[DD-r2SCANH] Zr2Rh2SbAs (space group P-4m2): calculated bandgap energy = 1.49 eV
[r2SCAN] Ta4NbMo3 (space group Pmmm), neutral O interstitial, 32-atom cell, from the pure elements: formation enthalpy = -2.84 eV